PBE0-D3(BJ) gives the gas-phase reaction cyclo[C(CH2CH3)(SiCl3)CHCHCHCH] → cyclo[C(CHCH3)CHCHCHCH] + SiHCl3 (remark: the same calculation in ωB97M-V missed its lab check on main-group barriers) an activation enthalpy at 298 K (one step) of 297.2 kJ/mol and an entropy of activation at 298 K and 1 bar for a single step of 0 J/(mol K).
PBE0-D3(BJ)//ωB97X-D3(BJ) predicts that AlF3 + CH3 → AlF2 + CH3F (abstraction, gas phase) (remark: the same calculation in ωB97M-V missed its lab check on activation energies) has a ΔH‡ (298 K, doublet path, vs. separated reactants) of 176.4 kJ/mol.
ωB97M-V//PBE0-D3(BJ) predicts that the gas-phase reaction SiH3(NEt2) + NH3 → SiH2(NH2)(NEt2) + H2 (remark: not checked against measurements; the barrier from the reactants' complex may be much higher) has a one-step activation enthalpy at 298 K relative to the separated reactants of 142.2 kJ/mol, an activation Gibbs energy ΔG‡ at 298 K and 1 bar for a single step, with separated reactants as the zero of energy of 192 kJ/mol, an activation Gibbs energy ΔG‡ at 500 K and 1 bar for a single step, with separated reactants as the zero of energy of 225 kJ/mol and an activation Gibbs energy ΔG‡ at 700 K and 1 bar for a single step, with separated reactants as the zero of energy of 258 kJ/mol.
ωB97M(2)//PBE0-D3(BJ) gives the gas-phase reaction Hf(NMe2)3(NiPr2) → Hf(NHiPr)(NMe2)3 + propene (remark: not checked against measurements) an enthalpy of activation at 298 K (one step) of 283.7 kJ/mol.
r2SCAN-D4//ωB97X-D3(BJ) predicts that the addition MoOCl4(g) + N2H4(g) → Mo(NH2NH)(OH)Cl4(g) (remark: not checked against measurements) has an enthalpy of activation at 298 K (singlet pathway, from separated reactants) of 25.4 kJ/mol.
CCSD(T)//PBE0-D3(BJ) predicts that the gas-phase reaction SiCl3N(C(CH3)(NCH3))(CH3) → CH3NC(CH3)NCH2 + SiHCl3 (remark: the same calculation in ωB97M-V missed its lab check on main-group barriers) has an activation enthalpy at 298 K (one step) of 254.8 kJ/mol.
PW6B95-D3(BJ)//ωB97X-D3(BJ) gives the gas-phase protolysis NiCp2 + HI → NiCpI + CpH (remark: the same calculation in ωB97M-V missed its lab check on activation energies) a ΔH‡(298 K) relative to separated reactants on the triplet surface of 64.6 kJ/mol.
CCSD(T)//PBE0-D3(BJ) gives the gas-phase reaction Mg(NEtMe)2 + NH3 → Mg(NH2)(NEtMe) + HNEtMe (remark: not checked against measurements; the saddle lies below the separated products; the reactants first form a complex; the barrier from the reactants' complex may be much higher) a one-step activation enthalpy at 298 K relative to the separated reactants of -53.2 kJ/mol.
PW6B95-D3(BJ)//ωB97X-D3(BJ) gives vapor-phase SiF2 insertion into a bond of PtCl2(CO)2 producing Pt(SiClF2)Cl(CO)2 (remark: the same calculation in ωB97M-V missed its lab check on activation energies; a lower saddle may exist) an enthalpy of activation at 298 K (singlet pathway, from separated reactants) of -12.3 kJ/mol.
CCSD(T)//PBE0-D3(BJ) predicts that the gas-phase reaction AsH3 + H2O → AsH2(OH) + H2 (remark: not checked against measurements; the barrier from the reactants' complex may be much higher) has a one-step activation enthalpy at 298 K relative to the separated reactants of 259.1 kJ/mol.
ωB97M-V//PBE0-D3(BJ) predicts that the gas-phase reaction VBr4 + H2O → VBr3(OH) + HBr (remark: not checked against measurements; the barrier from the reactants' complex may be much higher) has a one-step activation enthalpy at 298 K relative to the separated reactants of 42.5 kJ/mol, an activation Gibbs energy ΔG‡ at 298 K and 1 bar for a single step, with separated reactants as the zero of energy of 83 kJ/mol, an activation Gibbs energy ΔG‡ at 500 K and 1 bar for a single step, with separated reactants as the zero of energy of 111 kJ/mol and an activation Gibbs energy ΔG‡ at 700 K and 1 bar for a single step, with separated reactants as the zero of energy of 138 kJ/mol.
ωB97M-V//ωB97X-D3(BJ) gives the gas-phase oxidative addition of HCl to CuI to form CuHClI (remark: this method missed its lab check on activation energies) a ΔH‡(298 K) relative to separated reactants on the triplet surface of 249.6 kJ/mol.
PW6B95-D3(BJ)//ωB97X-D3(BJ) gives the gas-phase reaction MoO2Br2 + SiF(OH)(OSiH3)2 → MoO(OSiF(OSiH3)2)(OH)Br2 (second reactant: a molecular model of a silanol beside a fluoride; surface modeled: silica) (remark: not checked against measurements) an enthalpy of activation at 298 K (singlet pathway, from separated reactants) of 50.0 kJ/mol.
ωB97M(2)//PBE0-D3(BJ) gives the gas-phase reaction LaEt3 → LaHEt2 + C2H4 (remark: not checked against measurements; the saddle lies below the separated products) an enthalpy of activation at 298 K (one step) of 83.3 kJ/mol.
PW6B95-D3(BJ)//ωB97X-D3(BJ) gives the gas-phase reaction Hf(CH3)2Cp2 + SiH(OSiH3)3 → Hf(Si(OSiH3)3)(CH3)Cp2 + CH4 (second reactant: a molecular model of a hydride; surface modeled: silica) (remark: not checked against measurements) an enthalpy of activation at 298 K (singlet pathway, from separated reactants) of 95.5 kJ/mol.
r2SCAN-D4//ωB97X-D3(BJ) gives the gas-phase ligand exchange via proton transfer TiI4 + (CH3)2NNH2 → Ti(CH3N(CH3)NH)I3 + HI (remark: the same calculation in ωB97M-V missed its lab check on activation energies; the saddle lies below the separated products) an enthalpy of activation at 298 K (singlet pathway, from separated reactants) of -9.5 kJ/mol.
r2SCAN-D4//PBE0-D3(BJ) predicts that the gas-phase reaction Ti(CH3CH(CH3)O)4 → TiH(CH3CH(CH3)O)3 + CH3C(CH3)O (remark: the same calculation in ωB97M-V missed its lab check on main-group barriers; the saddle lies below the separated products) has an activation enthalpy at 298 K (one step) of 188.1 kJ/mol.
ωB97M-V//ωB97X-D3(BJ) gives the gas-phase reaction HfCl4 + SiH3OH → Hf(OSiH3)Cl3 + HCl (second reactant: a molecular model of a lone silanol, in its smallest model; surface modeled: silica) (remark: not checked against measurements) an enthalpy of activation at 298 K (singlet pathway, from separated reactants) of -7.8 kJ/mol.
PW6B95-D3(BJ)//ωB97X-D3(BJ) predicts that the gas-phase reaction HfCp2Cl2 + Si(OH)(NH2)3 → Hf(OSi(NH2)3)Cp2Cl + HCl (second reactant: a molecular model of a silanol on nitride; surface modeled: silicon nitride) (remark: not checked against measurements; the saddle lies below the separated products) has an enthalpy of activation at 298 K (singlet pathway, from separated reactants) of -6.7 kJ/mol.
CCSD(T)//PBE0-D3(BJ) gives the gas-phase reaction HfCp2Me2 + HF → HfCpMe2F + CpH (remark: not checked against measurements; the barrier from the reactants' complex may be much higher) a one-step activation enthalpy at 298 K relative to the separated reactants of 71.7 kJ/mol.
PBE0-D3(BJ) predicts that the gas-phase reaction TaEt5 + H2S → TaEt4(SH) + C2H6 (remark: not checked against measurements; the barrier from the reactants' complex may be much higher) has a one-step activation enthalpy at 298 K relative to the separated reactants of 14.9 kJ/mol and an entropic term ΔS‡ of the one-step barrier at 298 K and 1 bar, measured from separated reactants of -174 J/(mol K).
PW6B95-D3(BJ)//ωB97X-D3(BJ) predicts that the gas-phase reaction Si(OCH3)3(CH2CH2CH3) + HOSiH2OSiH2OH → Si(OCH3)2(CH2CH2CH3)(OSiH2OSiH2OH) + CH3OH (path: proton relay through the neighboring OH; second reactant: a molecular model of a pair of neighbouring silanols; surface modeled: silica) (remark: not checked against measurements; the direct proton transfer may be lower) has an enthalpy of activation at 298 K (singlet pathway, from separated reactants) of 71.2 kJ/mol.
PBE0-D3(BJ)//ωB97X-D3(BJ) predicts that the gas-phase protolysis TaI5 + HCl → TaClI4 + HI (remark: the same calculation in ωB97M-V missed its lab check on activation energies) has an enthalpy of activation at 298 K (singlet pathway, from separated reactants) of 5.2 kJ/mol.
ωB97M-V//ωB97X-D3(BJ) predicts that SiF4 + CH3 → SiF3 + CH3F (abstraction, gas phase) (remark: this method missed its lab check on activation energies) has a ΔH‡ (298 K, doublet path, vs. separated reactants) of 272.6 kJ/mol.
ωB97M(2)//PBE0-D3(BJ) gives the gas-phase reaction BiH2(NHMe) → BiH + MeNH2 (remark: not checked against measurements; the products need a change of spin) an enthalpy of activation at 298 K (one step) of 147.2 kJ/mol.
ωB97M-V//PBE0-D3(BJ) gives the gas-phase reaction BiH2(OEt) → BiH + EtOH (remark: not checked against measurements; the products need a change of spin) an enthalpy of activation at 298 K (one step) of 152.1 kJ/mol, a one-step activation free energy at 298 K and 1 bar of 151 kJ/mol, a one-step activation free energy at 500 K and 1 bar of 151 kJ/mol and a one-step activation free energy at 700 K and 1 bar of 150 kJ/mol.
rev-vdW-DF2//PBE0-D3(BJ) predicts that the gas-phase reaction Al(iPr-amd)I2 → Al(CH3)I2 + CH3CH(CH3)NCNCH(CH3)CH3 (iPr-amd: N,N'-diisopropylacetamidinate) (remark: the same calculation in ωB97M-V missed its lab check on main-group barriers; the saddle lies below the separated products; a bond opens before this saddle, over an unknown barrier) has an activation enthalpy at 298 K (one step) of 228.7 kJ/mol.
ωB97M-V//PBE0-D3(BJ) predicts that the gas-phase reaction MoCl4(NCMe)2 + H2 → MoHCl3(NCMe)2 + HCl (NCMe: acetonitrile) (remark: not checked against measurements; oxidative addition wasn't searched) has a one-step activation enthalpy at 298 K relative to the separated reactants of 132.7 kJ/mol, an activation Gibbs energy ΔG‡ at 298 K and 1 bar for a single step, with separated reactants as the zero of energy of 167 kJ/mol, an activation Gibbs energy ΔG‡ at 500 K and 1 bar for a single step, with separated reactants as the zero of energy of 192 kJ/mol and an activation Gibbs energy ΔG‡ at 700 K and 1 bar for a single step, with separated reactants as the zero of energy of 218 kJ/mol.
CCSD(T)//PBE0-D3(BJ) predicts that the gas-phase reaction CH3CH(CH3)CHC(CH3)CH3 → Hdmpd + H2 (Hdmpd: 2,4-dimethyl-1,3-pentadiene) (remark: the same calculation in ωB97M-V missed its lab check on main-group barriers) has an activation enthalpy at 298 K (one step) of 271.6 kJ/mol.
ωB97M(2)//PBE0-D3(BJ) gives the gas-phase reaction V(NEtMe)4 + H2O → V(NEtMe)3(OH) + HNEtMe (remark: not checked against measurements; the barrier from the reactants' complex may be much higher) a one-step activation enthalpy at 298 K relative to the separated reactants of 6.7 kJ/mol.
rev-vdW-DF2//PBE0-D3(BJ) gives the gas-phase reaction cyclo[C(CH3)CH2CH2CH2CH] → cyclo[C(CH3)CHCH2CHCH] + H2 (remark: the same calculation in ωB97M-V missed its lab check on main-group barriers) an activation enthalpy at 298 K (one step) of 208.2 kJ/mol.
r2SCAN-D4//ωB97X-D3(BJ) predicts that SnCl4 + SiH3 → SnCl3 + SiH3Cl (abstraction, gas phase) (remark: the same calculation in ωB97M-V missed its lab check on activation energies) has a ΔH‡ (298 K, doublet path, vs. separated reactants) of -4.6 kJ/mol.